Calculated properties

ordered Hf0.5Ti0.5TaSi4 (space group Cm) / LAK / density of states within about 0.4 eV of the Fermi level 0.366 states/eV per atom
Ag3Cu2AuIn2 (space group Pmm2) / DFT-LDA / density of states within about 0.4 eV of the Fermi level 0.287 states/eV per atom
pyrite-type platinum diantimonide (space group Pa-3), antimony-site gallium (Ga_Sb), 1 in 32 / r²SCAN / density of states within about 0.4 eV of the Fermi level 0.198 states/eV per atom
α-La3Al11 / GGA-PBEsol / density of states within about 0.4 eV of the Fermi level 0.364 states/eV per atom
NbPt2Al3 (space group Pmc21) / GGA-PBE / density of states within about 0.4 eV of the Fermi level 0.463 states/eV per atom
NbWS3Se (space group P3m1), neutral selenium-on-sulfur antisite defect (Se_S) (site 1 of 3), 24-atom cell / r²SCAN / density of states within about 0.4 eV of the Fermi level 0.360 states/eV per atom
Ni6GaSi (space group P4/mmm), nickel-site platinum (Pt_Ni) (next to 8 Ni and 4 Si), 16.7% Pt / RPBE (remark: doubtful) / density of states within about 0.4 eV of the Fermi level 0.684 states/eV per atom / spin polarisation near the Fermi level -26.52 %
TaSTe (space group F-43m) / GGA-PBE (remark: doubtful) / density of states within about 0.4 eV of the Fermi level 0.651 states/eV per atom
Fe2TeO6 (space group P42/mnm) / GGA-PBE (remark: not the ground state) / density of states within about 0.4 eV of the Fermi level 0.486 states/eV per atom / spin polarisation near the Fermi level -41.40 % / largest spin moment on one atom 2.429 μB; vs expt.: ordered moment = 4.2 μB (tetragonal, for Fe, neutron diffraction)
MnFe (space group Pm-3m), Zn substituting for Mn, 6.25% Zn / GGA-PBE (remark: doubtful: the average over energy may be far from the value at the Fermi level itself, and can even change the other way) / density of states within about 0.4 eV of the Fermi level 1.327 states/eV per atom
Ti2CN (space group R-3m) / optB88-vdW / density of states within about 0.4 eV of the Fermi level 0.340 states/eV per atom
NiAl5 (space group C2/m), aluminum-site germanium (Ge_Al) (site 1 of 3), under +4.5% of biaxial strain in the (001) plane ({111} on the underlying cubic axes), 5% Ge / GGA-PBEsol / density of states within about 0.4 eV of the Fermi level 0.412 states/eV per atom